According to r2SCAN, Si substituting for As (next to 1 Ga and 3 In) in In2Ga2BAs5 (R3m) (20% Si) has a lattice constant a of 3.950 Å, a lattice constant c of 50.69 Å, a mean distance from the doped site to its 4 nearest neighbours of 2.544 Å and a change in volume per atom of -1.756 %.